| Formula | System | Functional | Remark | Adsorbate-induced VL shift vs. the surface before adsorption [eV] |
|---|---|---|---|---|
| bare (100)-oriented silicon surface with asymmetric dimers in a primitive (2×2) pattern | reacted XeF2 (split into Xe (with no bond to the surface) and 2 × F (on Si)), adsorbed at a surface density of 0.85 × 10¹⁴ per cm² | r2SCAN on r2SCAN+rVV10 geometries | other products may be lower | 0.05 |
| SiO₂(101) (α-cristobalite, single SiOH: 4.9 nm⁻²) | intact adsorbed N2H4, adsorbed at a surface density of 0.61 × 10¹⁴ per cm² | r2SCAN on r2SCAN+rVV10 geometries | - | -0.66 |
| hydroxylated monoclinic HfO2(-111), with 2.3 terminal OH and 2.3 bridging OH per nm² | adsorbed product of the step O-H* + Hf(OMe)4 → O-Hf(OMe)3* + MeOH, coverage 0.76 per nm² | r2SCAN on r2SCAN+rVV10 geometries | the product may have lower forms | -0.73 |
| amorphous Al2O3 with 7.2 OH per nm² | adsorbed product of the step O-H* + HfCl4 → O-HfCl3* + HCl, coverage 0.90 per nm² | r2SCAN on r2SCAN+rVV10 geometries | one small patch, and a learned potential made the glass; the surface is metastable, as it has a lower form; the product may have lower forms | 1.18 |
| (0001)-oriented β-Si₃N₄ with surface concentrations of 6.0 × 10¹⁴ NH₂/cm² and 6.0 × 10¹⁴ NH/cm² | adsorbed product of the step N-H* + SiMe3Cl → N-SiMe2Cl* + CH4, adsorbed at a surface density of 0.67 × 10¹⁴ per cm² | r2SCAN on r2SCAN+rVV10 geometries | the product may have lower forms | 0.38 |
| clean surface of InGaZnO₄ in the amorphous phase | intact adsorbed CF2, adsorbed at a surface density of 0.86 × 10¹⁴ per cm² | r2SCAN on r2SCAN+rVV10 geometries | one small patch, and a learned potential made the glass; at best metastable, as a reacted form is lower; a bond of the surface opens | 0.35 |
| H-terminated 4H-SiC(0001) (one H per surface Si) | reacted XeF2 (split into Xe (with no bond to the surface), HF (with H from the slab, with no bond to the surface) and F (on Si)), adsorbed at a surface density of 1.02 × 10¹⁴ per cm² | r2SCAN on r2SCAN+rVV10 geometries | other products may be lower | 0.67 |